Simulation summary

Formula	Symmetry	Case	Functional	Result
Pt5Ni3Ge2Si6	Pm, monoclinic	under uniaxial strain of -2.4% in the [100] direction	PET-OMat-S (machine-learned potential)	total energy per atom referenced to zero strain 3.124 meV/atom; uniaxial tensile stress (negative in compression) -3.041 GPa
1T-HfS2	P-3m1	+1.5% biaxial strain in the (0001) plane	MACE-MPA-0+D3(BJ) (machine-learned potential)	total energy per atom referenced to zero strain 5.326 meV/atom; avg. in-plane stress (+ = tension) 2.549 GPa
SrVBi2	I4/mmm, tetragonal	-1.5% equibiaxial strain in (001), other strain components zero	SevenNet-0 (machine-learned potential)	total energy per atom referenced to zero strain 4.426 meV/atom; avg. in-plane stress (+ = tension) -1.629 GPa
AgTlTe	Pnma, orthorhombic	+1.6% equibiaxial strain in (001), other strain components zero	PET-OMAD-S (machine-learned potential)	total energy per atom referenced to zero strain 3.663 meV/atom; avg. in-plane stress (+ = tension) 1.300 GPa
YAgGe	P-62m	-3% uniaxial strain along [11-20]	r2SCAN	total energy per atom referenced to zero strain 8.030 meV/atom; uniaxial tensile stress (negative in compression) -4.082 GPa
K4ZnP2	R-3m, rhombohedral	+4.5% equibiaxial strain in (0001), other strain components zero	PET-OMat-S (machine-learned potential)	total energy per atom referenced to zero strain 15.48 meV/atom; avg. in-plane stress (+ = tension) 1.408 GPa
MnFePd3Ni3	P-4m2, tetragonal	(001) biaxial strain, ε = -2%	PET-OMat-S (machine-learned potential)	total energy per atom referenced to zero strain 7.506 meV/atom; avg. in-plane stress (+ = tension) -4.841 GPa
ordered Sn0.5Si0.5O2	C2, monoclinic	under uniaxial strain of -1% in the [100] direction	PET-OMat-S (machine-learned potential)	total energy per atom referenced to zero strain 0.202 meV/atom; uniaxial tensile stress (negative in compression) -0.343 GPa